We ran MACE-MPA-0 (machine-learned potential) on the (100) surface of La2NiS4 (space group I4/mmm) (7.0 Å film) and found that its surface energy per unit area is 0.44 J m-2. We ran MACE-MPA-0 (machine-learned potential) on a (100) slab of CoNiSi₂ (space group No. 4) (slab thickness = 8.9 Å) and found that its surface energy per unit area is 1.99 J m-2. We ran PET-MAD-S 1.6 (machine-learned potential) on a (101̄0) slab of KSnAs (space group No. 186) (slab thickness = 3.6 Å) and found that its surface energy per unit area is 0.47 J m-2. We ran DFT (PBE) on the (110) surface of L10 NiFe (space group P4/mmm) (10.7 Å film) and found that its surface energy per unit area is 2.34 J m-2. Experimentally, Mo (bcc, Im-3m) has a mean surface energy of 2.2 J/m². We ran MEAM (force field) on a (110) slab of body-centered cubic molybdenum (slab thickness = 17.9 Å) and found that its surface energy per unit area is 2.84 J m-2. When a (112̄0) slab of GeSiC (space group No. 156) (slab thickness = 6.6 Å) is calculated with DFT (PBEsol), the surface energy per unit area is 1.20 J m-2. We ran PET-MAD-S 1.6 (machine-learned potential) on a (101) slab of PtPb₄ (space group No. 125) (slab thickness = 8.9 Å) and found that its surface energy per unit area is 0.49 J m-2. When a (010) slab of lithium cuprate (Li₂CuO₂) (space group No. 71) (slab thickness = 3.6 Å) is calculated with DFT-LDA, the surface energy per unit area is 0.76 J m-2. When a (001) slab of β-gallia (space group No. 12) (slab thickness = 22.3 Å) is calculated with DFT (r2SCAN) (remark: doubtful: it includes the strain energy of another functional's geometry), the surface energy per unit area is 1.36 J m-2. We ran EAM (force field) on a (001) slab of Fe₂Pt₃Ni (space group No. 10) (slab thickness = 6.6 Å) and found that its surface energy per unit area is 2.43 J m-2. We ran PET-MAD-S 1.6 (machine-learned potential) on a (100) slab of MoGeSi (space group No. 107) (slab thickness = 8.2 Å) and found that its surface energy per unit area is 2.39 J m-2. When a (100) slab of ordered W₀.₅Mo₀.₅Si₂ (space group No. 12) (slab thickness = 15.7 Å) is calculated with DFT (PBE), the surface energy per unit area is 2.40 J m-2. In the lab, Ag (Fm-3m) shows a mean surface energy of 1.14 J/m² (crystal-vapor). We ran DFT (PBE) on a (111) slab of face-centered cubic elemental silver (slab thickness = 9.6 Å) and found that its surface energy per unit area is 0.75 J m-2. We ran SevenNet-l3i5 (machine-learned potential) on the (010) surface of TaNbB2 (space group Amm2) (9.8 Å film) and found that its surface energy per unit area is 3.50 J m-2. Experiment gives K (bcc, Im-3m) a mean surface energy of 0.149 J/m². We ran DFT (r2SCAN) on a (001) slab of body-centered cubic potassium metal (slab thickness = 10.4 Å) and found that its surface energy per unit area is 0.12 J m-2. When a (101̄0) slab of Ag₂In₃ (space group No. 164) (slab thickness = 12.4 Å) is calculated with PW91 (remark: doubtful: it includes the strain energy of another functional's geometry), the surface energy per unit area is 0.64 J m-2. We ran DFT (r2SCAN) on the (100) surface of ZrPtGe2 (space group Pmn21) (4.1 Å film) (remark: doubtful: it includes the strain energy of another functional's geometry) and found that its surface energy per unit area is 1.18 J m-2. We ran DFT (PBEsol) on a (112̄0) slab of hexagonal cesium magnesium trichloride (slab thickness = 7.5 Å) (remark: doubtful: it includes the strain energy of another functional's geometry) and found that its surface energy per unit area is 0.17 J m-2. When a (100) slab of tetragonal BaNi₂As₂ (space group No. 139) (slab thickness = 4.2 Å) is calculated with DFT (PBEsol) (remark: doubtful: it includes the strain energy of another functional's geometry), the surface energy per unit area is 0.95 J m-2. When a (010) slab of Fe₃PtPdNi (space group No. 38) (slab thickness = 5.5 Å) is calculated with DFT (PBEsol), the surface energy per unit area is 2.46 J m-2. We ran DFT (PBE) on a (101̄1) slab of ilmenite LN (slab thickness = 13.0 Å) and found that its surface energy per unit area is 0.62 J m-2. In experiments on ZrC (Fm-3m), the mean surface energy is 0.9 J/m². We ran DFT-LDA on the (001) surface of rock-salt ZrC (space group Fm-3m) (9.3 Å film) (remark: doubtful: it includes the strain energy of another functional's geometry) and found that its surface energy per unit area is 2.05 J m-2. When Si (Fd-3m) is measured, the surface energy is 1.24 J/m² (single crystal, solid-vapour). We ran DFT-LDA on a (001) slab of beta-tin silicon (space group No. 141) (slab thickness = 12.4 Å) (remark: doubtful: it includes the strain energy of another functional's geometry) and found that its surface energy per unit area is 1.24 J m-2. When a (110) slab of RuIrNiCu (space group No. 25) (slab thickness = 8.7 Å) is calculated with DFT (PBE), the surface energy per unit area is 2.05 J m-2.